Simulation summary

We ran r2SCAN on CaZr2Ir2 (space group I4/mmm) and found that its worst-axis ρ0λ is 20.0 ×10⁻¹⁶ Ω m².
We ran r2SCAN on ZrTi5Nb2 (space group Fmm2) and found that its worst-axis ρ0λ is 18.8 ×10⁻¹⁶ Ω m².
When Ca3 Ga2 Ge2 (space group C2/m) is calculated with r2SCAN, the worst-axis ρ0λ is 57.1 ×10⁻¹⁶ Ω m².
When Nb12PtAl3 (space group Pmmm) is calculated with r2SCAN, the worst-axis ρ0λ is 18.3 ×10⁻¹⁶ Ω m².